Q: What does DFT (r2SCAN) give for Co1 Ga5 Hf1 (P4/mmm, #123)?
A: The Co quadrupolar coupling constant CQ (absolute value) is 3.42 MHz and the highest NQR transition frequency for Co is 0.733 MHz.

Q: What does DFT (r2SCAN) give for Ag3 P2 S8 Yb1 (C2/c, #15)?
A: The Bader partial charge averaged over Ag sites is 0.48 e, the Bader partial charge averaged over Yb sites is 1.83 e, the Bader partial charge averaged over P sites is 1.56 e and the Bader partial charge averaged over S sites is -0.80 e.

Q: What does DFT (r2SCAN) give for Hf1 Sc7 (Immm, #71)?
A: The occupation n_3d per Sc atom is 1.9, the mean energy of the filled scandium 3d states measured from the Fermi level is -0.95 eV, the occupation n_5d per Hf atom is 3.0 and the mean energy of the filled hafnium 5d states measured from the Fermi level is -1.05 eV.

Q: What does DFT (r2SCAN) give for Np1 O10 Pu4 (I4/m, #87)?
A: The electron band mass is 7.30 m0.

Q: What does DFT (r2SCAN) give for NbRuSn (P-62m)?
A: The average interband ε₂ between 800 and 2500 nm is 24.

Q: What does r2SCAN+rVV10 give for Li2 Pu1 Rb2 Se4 (C2/m, #12)?
A: The magnetic moment is 0.00 μ_B/atom.

Q: What does r2SCAN+rVV10 give for Sb2Se (Cmm2)?
A: The wavelength of the dip in reflectivity is 690 nm and the reflectance at the dip is 59 %.

Task: estimate the DFT (r2SCAN) result for RhPd2Cu9 (P4/mmm).
Answer: elastic constant C11 207 GPa, elastic constant C12 161 GPa, elastic constant C13 157 GPa, elastic constant C33 210 GPa, elastic constant C44 78.9 GPa and elastic constant C66 84.4 GPa